Calculated properties

SiO2(101) (α-cristobalite, 4.9 single silanols/nm²), band of the torsion of OH bonded to Si (mixed with the bend of OH bonded to Hf; one mode per cell) at the reacting site after the step Hf-O-H* + SiH3(NiPr2) → Hf-O-SiH3* + HNiPr2 (earlier: HfCl4 binds at O-H and loses Cl as HCl, then H2O replaces the grafted group's Cl with OH, releasing HCl (three times)), 1.6 nm² cell; r2SCAN+rVV10 (remark: such values missed their lab check in r2SCAN+rVV10; the product may have lower forms); vibrational frequency in the harmonic approximation 822 cm^-1; harmonic frequency with H replaced by D 598 cm^-1
dissociative ionization of gas-phase V(O)H by electron impact to give VO⁺ + H + 2e⁻; ωB97M-V//ωB97X-D3(BJ) (remark: not checked against measurements); thermochemical threshold Eth(0 K) 9.80 eV
WO2Cl2(g) + 10 SiH3Cl(g) → WSi2(s) + 6 SiCl2(g) + 2 SiO(g) + 15 H2(g); RPBE//rev-vdW-DF2 (remark: this method missed its lab check, putting depositions too far uphill); reaction energy without zero-point or thermal corrections 9.11 eV; ΔG at 200 °C with each gas at 1 bar 1.34 eV; ΔG at 300 °C with each gas at 1 bar -0.10 eV; ΔG at 400 °C with each gas at 1 bar -1.56 eV
splitting of chemisorbed SiFI2 into adsorbed SiI2 and a fluorine adatom on Si-terminated C54-type TiSi2(111); harmonic transition-state theory on r2SCAN+rVV10//rev-vdW-DF2 (remark: the same calculation in rev-vdW-DF2 missed its lab check on barriers); log10(kf/s⁻¹) at 200 °C 6.5; log10(kf/s⁻¹) at 300 °C 7.6; log10(kf/s⁻¹) at 400 °C 8.3; lg(k_rev/s⁻¹) at 300 °C, site-normalised, unit coverages 9.9
Cl/Si(100)-(2×1) at one Cl per dimer atom, reaction PH3 → PH2* + H* (opening one of the surface's Si-Si bonds), 1.18 nm² cell; r2SCAN+rVV10 (remark: not checked against measurements); reaction energy from the separated reactants to the adsorbed products 0.41 eV
amorphous InGaZnO4 of low density (5.53 g/cm³), O atom (bonded to 2 Ga and 1 Zn; 2.95 Å from the defect) at an O vacancy holding two H (charge 0; as two H on metals; the missing O was bonded to 1 In and 2 Ga; nearest metals Ga at 1.6 Å, In at 2.2 Å, Ga at 2.5 Å, Zn at 2.9 Å and Ga at 3.6 Å); r2SCAN (remark: such values missed their lab check; a learned potential made the glass); C_Q (e²qQ/h) of ¹⁷O 5.40 MHz; quadrupolar asymmetry parameter ηQ 0.77
gaseous TiCpH, name: (cyclopentadienyl)hydridotitanium; binary-encounter-Bethe (BEB) theory on Hartree-Fock orbitals with an ωB97M-V threshold (remark: not checked against measurements; Hartree-Fock's electronic state may differ from DFT's); total cross section for ionization by electron impact at 50 eV 14.3 Å²; total cross section for ionization by electron impact at 70 eV 14.9 Å²; total cross section for ionization by electron impact at 100 eV 14.5 Å²; total cross section for ionization by electron impact at 200 eV 11.5 Å²; total cross section for ionization by electron impact at 500 eV 6.76 Å²; total cross section for ionization by electron impact at 1000 eV 4.11 Å²
dissociation of adsorbed Si2H6 into 2 adsorbed SiH3 on Mo(110) at a F precoverage of 10.7 nm⁻², 1.12 nm² cell; RPBE//rev-vdW-DF2 (remark: the layer rearranges into a higher form than its reference, and a lower one may exist; an adsorbed state may be short-lived; it may split as it lands; the layer has a lower arrangement that the search missed; only an estimate, as no saddle converged; further bonds break past the saddle; the reactant is unbound in this method, so this means little); transition-state energy relative to the adsorbed reactant 0.85 eV